First-principles data

Compound & Symmetry & Case & Method & Electron effective mass [m₀] \\
\hline
calcite-type gallium borate & - & (0001)-plane biaxial strain: -1.5% & DFT-PBE & 0.56 \\
In2GaP3 & P3m1 & +1.5% axial strain in the [0001] direction & DFT (LDA) & 0.06 \\
H2YGaO4 & Pm & -3% biaxial strain in the (001) plane & GLLB-SC & 0.44 \\
hexagonal boron nitride & - & uniaxial [1-100] strain of +1.5%, laterally clamped & rVV10 & 0.55 \\